- gas-phase dissociative electron attachment e⁻ + GeCl3(NEt2) → GeCl3⁻ + NEt2: ωB97M-V//ωB97X-D3(BJ) (remark: not checked against measurements) 0 K thermochemical threshold energy -0.85 eV
- V_O near the a-SiO2/a-InGaZnO4 interface, 2.2 Å into the amorphous InGaZnO4 from interface 2, total charge 0, reaction: the O vacancy + H2 → 2 H on its cations: DFT-r2SCAN (remark: one path at one site in one model; an end point may not be fully relaxed; the products have a lower arrangement; not checked against measurements) Ea,rev 1.18 eV, reaction energy, ΔE -0.32 eV
- amorphous InGaZnO4 with 6.9 OH/nm², inhibitor layer of butanethiol (bound by BuSH + OH* → C4H9S* + H2O), in-plane cell area 1.16 nm², areal density of 0.9 molecules/nm²: r2SCAN+rVV10 (remark: one patch of a glass that a learned potential made; the slab has a lower form) slab HOMO energy vs. vacuum -5.82 eV, slab CBM position on the absolute (vacuum) energy scale -3.94 eV
- single Mo adatom on the Ru_0.75Pb_0.25 top layer of Ru(0001): transition-state theory on RPBE with PBEsol's prefactor (remark: not checked against measurements; the adatom is metastable, as it's lower once it enters or rearranges the surface; the added element's arrangement is assumed; the prefactor is assumed, and may be tenfold off) exchange rate per path with a surface atom at 25 °C 1.2e-13 s⁻¹, exchange rate per path with a surface atom at 100 °C 1.7e-08 s⁻¹, exchange rate per path with a surface atom at 250 °C 0.012 s⁻¹, exchange rate per path with a surface atom at 400 °C 20 s⁻¹
- trimethyl(pyrrolidino)silane adsorbed on Si(100)-(2×1), with one H on each dimer atom, associative (non-dissociative) adsorption at 0.85 nm⁻²: r2SCAN+rVV10 net Bader charge of the adsorbate 0.00 e, vacuum level shift ΔE_vac due to adsorption -0.22 eV
- gas-phase dissociative electron attachment e⁻ + In(CH2Ph)Cl2 → In(CH2Ph)Cl⁻ + Cl: B2GP-PLYP-D3(BJ)//ωB97X-D3(BJ) (remark: not checked against measurements) 0 K thermochemical threshold energy 1.29 eV
- Re2Al [I4/mmm, tetragonal], interstitial rhenium, lowest-energy non-dumbbell interstitial found, in an open site: r2SCAN + dilute-defect thermodynamics (remark: not checked against measurements) apparent defect formation energy at 300 °C, stoichiometric composition 8.19 eV, effective formation energy at 300 °C with 0.2 at.% excess Al 8.65 eV, effective formation energy at 300 °C with 0.2 at.% excess Re 7.73 eV
- SiO2(101) surface in the α-cristobalite phase with a silanol number of 4.9 OH/nm² (single silanols), etch step (*O)3SiH + HF(g) → (*O)2SiHF + *OH (HF breaking the Si-O back bond), simulation box with 1.63 nm² in-plane area: r2SCAN+rVV10 Si-F distance at the transition state (a bond that the reaction forms) 1.91 Å, O-H distance at the transition state (a bond that the reaction forms) 1.10 Å, scissile F–H bond length in the transition structure 1.29 Å, scissile Si–O bond length in the transition structure 1.79 Å, lower limit on the imaginary-mode frequency νi at the saddle point 524 cm⁻¹
- bare (110) face of tungsten, Mo(CO)6 adsorbed on a full inhibitor layer of octylphosphonic acid (bound by OctPO3H2 → PC8H18O3* + ½ H2; 5.4 per nm²), 1.48 nm² of surface per supercell: optB88-vdW//r2SCAN+rVV10 (remark: not checked against measurements) adsorption energy for molecular (undissociated) adsorption, negative if favourable -0.71 eV
- fluorinated (110) facet of rutile-phase TiO2 bearing 5.2 terminally bonded and 5.2 bridge-bonded fluorine atoms per nm², etch step *TiF2 + *O + HF(g) + HF(g) → *TiF2-F + *O-H + HF(g) (HF splitting its H-F bond over TiF2 and O, with a second HF as the proton's relay), site with one Ti initially coordinated to four O (1.86, 1.90, 1.90, 2.02 Å) and two F (1.97, 1.97 Å), 1.15 nm² surface cell: RPBE//r2SCAN+rVV10 (remark: not checked against measurements; sensitive to the slab's thickness; the surface is metastable, as it has a lower form) energy barrier from the adsorbed state 1.73 eV, TS energy relative to separated reactants 1.62 eV, Ea,rev (from the adsorbed products) 0.47 eV
- interstitial F in the subsurface of Si-terminated C54-TiSi2(111), axes a < b < c, the most weakly bound atom of an adsorbed layer of 10.3 F atoms/nm² (7 per cell), with the others left on the surface, most stable site up to 2.15 Å deep: rev-vdW-DF2 (remark: this method missed its lab check on pure metals; the clean surface is partly reconstructed; the layer reconstructs the surface, and other reconstructions may be lower) energy relative to the adsorbed state F* 3.80 eV
- NiSi [Pnma], Ge on Si's site: RPBE on r2SCAN geometries (remark: not checked against measurements) Ge impurity formation energy, referenced to bulk Ge and bulk Si 0.48 eV
- β-phase Si3N4(0001) (areal densities: OH 6.0 nm⁻², NH 6.0 nm⁻²), ordered monolayer of the silanetriol C12H28O3Si (O-H* + R-Si(OH)3 → O-Si(OH)2R* + H2O, R = dodecyl), surface density 4 molecules per nm², 2 in each cell: r2SCAN+rVV10 on rev-vdW-DF2 geometries (remark: this kind of calculation missed its lab check; such changes were mostly too negative; the silanes aren't cross-linked) coating-induced work function change Δφ from the vacuum level shift under flat-band conditions -1.63 eV
- TiCl4 adsorbed on Al-terminated γ-TiAl(110): detailed balance with unit sticking on r2SCAN+rVV10//rev-vdW-DF2 (remark: the same calculation in rev-vdW-DF2 missed its lab check on binding energies; the slab's lower magnetic state isn't used) log10 of the desorption rate constant in s⁻¹ at 200 °C -9.9, log10 of the desorption rate constant in s⁻¹ at 300 °C -5.2, log10 of the desorption rate constant in s⁻¹ at 400 °C -1.9
- Pca21 Sr:ZrO2 (6.25% Sr on the cation sublattice, 3.12% compensating V_O on the O sublattice, dopants filling adjacent (001) cation planes in sequence), unstressed Zr30Sr2O62 supercell, single-domain, long axis labelled 1, positive 3 along the polarization relative to the fluorite parent phase: r2SCAN+rVV10 (remark: not checked against measurements; functionals disagree widely) piezoelectric coefficient e33 -1.30 C m⁻²
- interstitial O in amorphous Ga2O3, at a site where it rests at charge 0 as a peroxide ion, with O bonded to Ga at 1.95 Å, Ga at 2.01 Å, and O bonded to Ga at 2.02 Å, Ga at 2.13 Å, Fermi level at the conduction band minimum, against ½O2: DD-PBE0 (remark: a learned potential made the glass; not checked against measurements, and a related check on crystals missed; one site in one model) E_f (q = 0) 1.32 eV, E_f (q = -2) -2.73 eV
- gaseous WSCl2, name: dichlorosulfidotungsten: ωB97M-V without VV10//ωB97X-D3(BJ) (remark: not checked against measurements; a ground state's spin is unsure) isotropic static electronic polarizability 13.6 Å³
- clean Cu(110) surface after uptake of 5.6 Br atoms/nm², reaction Br(g) → Br(surface), periodic surface cell, 0.72 nm² in area: rev-vdW-DF2//r2SCAN+rVV10 (remark: r2SCAN+rVV10 missed its lab check) avg. reaction energy, zero to current coverage -3.30 eV
- Pt(MeCp)Me3 adsorbed on AlN(0001), with NH2 on three in four of the top Al atoms and NH3 on the rest, associative (non-dissociative) adsorption at 1.00 nm⁻²: r2SCAN+rVV10 (remark: not checked against measurements; the slab has an unscreened polarization field) adsorption energy (negative if bound) -0.62 eV
- IrF* + H* -> Ir* + HF* on iridium(211): r2SCAN+rVV10//rev-vdW-DF2 (remark: this method puts whole depositions too far uphill) reaction energy relative to isolated adsorbed species, without coadsorbate interactions 1.39 eV
- gas-phase dissociative electron attachment e⁻ + ZrCpH2 → ZrH2 + Cp⁻: B2GP-PLYP-D3(BJ)//ωB97X-D3(BJ) (remark: not checked against measurements) 0 K thermochemical threshold energy 3.02 eV
- single W atom on free-standing graphene with a double vacancy in its 555-777 reconstruction: RPBE on r2SCAN+rVV10 geometries (remark: the same calculation in r2SCAN+rVV10 missed its lab check) −ΔE_ads at the most stable site, relative to the free atom 2.12 eV, ETS (through-sheet penetration, free atom = 0) 0.55 eV, relative energy of the deepest site (zero: adatom on pristine sheet) -2.07 eV, energy at the through-sheet saddle point with respect to an adatom on the defect-free sheet 0.60 eV
- atomic Br on Mo(111): detailed balance with unit sticking on optB88-vdW//rev-vdW-DF2 (remark: the same calculation in rev-vdW-DF2 missed its lab check on binding energies) log10 of the desorption rate constant in s⁻¹ at 200 °C -29.0, log10 of the desorption rate constant in s⁻¹ at 300 °C -21.6, log10 of the desorption rate constant in s⁻¹ at 400 °C -16.3
- gas-phase dissociation BEt2Cl → BEt2 + Cl: CCSD(T)//ωB97X-D3(BJ) (remark: not checked against measurements) energy required to break the bond at T = 0 K 5.35 eV
- isolated neutral K–Hf diatomic system, lowest electronic state found, unrestricted calculation: scalar-relativistic PBE0 (remark: unlike r2SCAN's) difference between the numbers of majority- and minority-spin electrons at 0.4 Å 1, difference between the numbers of majority- and minority-spin electrons at 0.8 Å 3
- the aqueous reaction HF + SiCl(OSiH3)3 → HCl + SiF(OSiH3)3, undissociated molecules at 1 mol/L in pure water, no explicit solvent: PBE0-D3(BJ)/SMD//B3LYP-D4 (remark: checked against only a few measurements; the continuum hydrates HF too weakly) G(products) − G(reactants) at 25 °C -35.3 kJ mol⁻¹
- gas-phase reaction Al(C2H5)2(MeCp) → AlH(C2H5)(MeCp) + C2H4: r2SCAN+rVV10//PBE0-D3(BJ) (remark: the same calculation in ωB97M-V missed its lab check on main-group barriers) one-step enthalpy of activation, 298 K 141.4 kJ mol⁻¹
- a free-standing (001) film of 6 cation layers cut from polar orthorhombic (Pca21) HfO2, polar axis c, at +3% biaxial strain, bare, faces named by its polarization as cut: LDA on r2SCAN+rVV10 geometries (remark: not checked against measurements) ΔE_bulk of the parent crystal at the same strain vs. the strain-free m-phase (P21/c) 173.7 meV per cation
- the aqueous equilibrium [Cd(H2O)7]²⁺ + C2O4²⁻ ⇌ [Cd(C2O4)(H2O)4] + 3 H2O, ligand, in any protonation state: oxalate: ωB97M-V/SMD//B3LYP-D4 with 12 explicit outer waters plus a DLPNO-CCSD(T) correction found without them (remark: the same calculation in ωB97M-V/SMD missed its lab check; the method's mean absolute error on like measurements is 2.3 log units) log K for binding at 25 °C 8.1
- reaction H2O2 + Si(OH)(AsH2)(SiH3)2 → H2O + Si(OH)(AsH2)(SiH3)(OSiH3) in aqueous solution, 1 M undissociated species in pure water, implicit solvent only: LC-ωPBE-D3(BJ)/SMD//B3LYP-D4 (remark: checked against only a few measurements) G(products) − G(reactants) at 25 °C -511.7 kJ mol⁻¹
- SiC (silicon carbide) [P63mc, hexagonal], O substituting for Si at the (0001) stacking fault, (4,1) in Zhdanov notation,, 4H polytype, Zhdanov notation read towards the Si face, charge state 0: r2SCAN (VASP) relaxation volume far from the fault -0.1 Å³
- cleavage of hydrogen from surface-bound CH2N, with HCN and H both staying adsorbed, on tetragonal MoSi2(112) terminated by silicon: r2SCAN+rVV10//rev-vdW-DF2 (remark: the same calculation in rev-vdW-DF2 missed its lab check; the barrier may be too low, as DFT didn't follow the whole path) forward barrier Ea,fwd, referenced to the adsorbed reactant 1.38 eV